Calculated properties

Calculations on perovskite RuYO₃ with PBEsol+DMFT yield a largest lasting moment of a d shell in the paramagnet of 0.810 μB, a largest instantaneous moment of a d shell of 1.415 μB and a mass enhancement of the quasiparticles of 3.297.

Calculations on an Os(Ru) center in AlFeRuTi in F4̄3m (1 in 8) with PBEsol+DMFT yield a largest lasting moment of a d shell in the paramagnet of 0.673 μB and a largest instantaneous moment of a d shell of 1.824 μB.

Calculations on a Si(Sn) center in hexagonal SnFe₃ (25% Si) with PBEsol+DMFT yield a largest lasting moment of a d shell in the paramagnet of 1.784 μB and a largest instantaneous moment of a d shell of 2.345 μB.

With PBEsol+DMFT, we obtain for Rb2Mn3O4 in P-1 (remark: not the ground state) a largest lasting moment of a d shell in the paramagnet of 4.814 μB and a largest instantaneous moment of a d shell of 4.833 μB.

With PBEsol+DMFT, we obtain for Ru₂CaSr₃O₉ in P2₁/c (remark: not the ground state) a largest lasting moment of a d shell in the paramagnet of 2.322 μB and a largest instantaneous moment of a d shell of 2.648 μB.

With PBEsol+DMFT, we obtain for the (100) surface of BaCuCrAs2 in I-4m2 (8.1 Å film) a largest lasting moment of a d shell in the paramagnet of 3.591 μB and a largest instantaneous moment of a d shell of 3.793 μB.

Calculations on Pd₇Fe in Fm3̄m with PBEsol+DMFT yield a largest lasting moment of a d shell in the paramagnet of 3.172 μB and a largest instantaneous moment of a d shell of 3.259 μB.

With PBEsol+DMFT, we obtain for a (0 0 1) slab of MnTlCl₃ in Pnma (14.4 Å film) a largest lasting moment of a d shell in the paramagnet of 4.877 μB and a largest instantaneous moment of a d shell of 4.889 μB.